a-InGaZnO$_{4}$, O atom (bonded to 1 In, 2 Ga and 1 Zn; 3.16 Å from the defect) at an O vacancy (charge 0; the missing O was bonded to 2 In and 1 Ga; nearest metals Ga at 1.7 Å, In at 1.9 Å, In at 2.7 Å, In at 3.5 Å and In at 3.6 Å) by HSE06 on r2SCAN geometries (remark: such values missed their lab check; a learned potential made the glass) => NQCC C_Q for ¹⁷O 4.30 MHz